Formula & Symmetry & Method & Result \\
\hline
Heusler Ru2TiAl & Fm-3m & DFT-r2SCAN & nearest-neighbour Ru–Al distance 2.62 Å; nearest-neighbour Ru–Ti distance 2.62 Å \\
C15H8Cl5NO & P-1 & r2SCAN + spin-orbit coupling & spin splitting ΔE_VB 0.00 meV; k-linear spin-splitting coefficient of the valence band 0.00 eV Å; spin splitting of the conduction band 0.00 meV; k-linear conduction-band spin-splitting coefficient 0.00 eV Å \\